First-principles data

Sc4Rh2Cu (R-3m) / r2SCAN / lightness in the CIE L*a*b* color space: 73 / a* coordinate in CIELAB color space: 4 / color parameter b*: 9 / C* (CIELAB color): 10